| Compound | Space group | Method | Result |
|---|---|---|---|
| LuScS<sub>2</sub>Cl<sub>2</sub> | Pmm2, orthorhombic | r2SCAN+rVV10 shifted to the HSE06 gap | direct absorption edge (α = 1 μm⁻¹) 3.66 eV; computed onset–gap separation (E<sub>onset</sub> − E<sub>gap</sub>) 0.46 eV; direct absorption edge (α = 10 μm⁻¹) 3.99 eV; linear absorption coefficient (direct transitions, 589 nm) 0.00 per μm; photovoltaic efficiency limit of a 0.5 μm film from direct optical transitions 0.9 % |
| TlRuTeO<sub>6</sub> | P312, trigonal | DFT (r2SCAN) | EFG V<sub>zz</sub> (Tl) -10.4 ×10²¹ V/m²; η<sub>Q</sub>(Tl) 0.00; EFG V<sub>zz</sub> (Ru) 2.95 ×10²¹ V/m²; η<sub>Q</sub>(Ru) 0.20; magnitude of the Ru quadrupole coupling constant 32.8 MHz; highest Ru NQR frequency 9.76 MHz |